First-principles data

- V$_3$Rh$_2$Pt [Imma, #74]: DFT-r2SCAN mean Bader basin volume (V) 9.8 Å³, mean Bader basin volume (Rh) 16.9 Å³, mean Bader basin volume (Pt) 18.9 Å³